compound, symmetry, case, functional, remark, result
AlB2-type zirconium diboride, -, "point defect Na_Zr, 12.5% Na", r²SCAN, -, density of states within about 0.4 eV of the Fermi energy 0.139 states/eV per atom
monoclinic Ge1 O8 Sn1 Zn4, "C2/m, #12", "neutral point defect v_Zn (6-fold site), 28-atom cell", TPSSh, -, theoretical largest gap near E_F 1.175 eV; theoretical energy gap between occupied and unoccupied states 0.000 eV; total magnetic moment per cell 2 μ_B; maximum local spin moment 0.429 μ_B
CuAu-I-type PtMn, -, "point defect Nb_Mn, 1 in 16", r²SCAN, -, spin polarization P close to the Fermi level -11.20 %; total magnetic moment per cell 4.796 μ_B; maximum local spin moment 4.155 μ_B
trigonal C1 Hf1 Te1 Zr1, "P-3m1, #164", -, MS1, doubtful: it includes the strain energy of another functional's geometry, heat of formation -0.93 eV atom⁻¹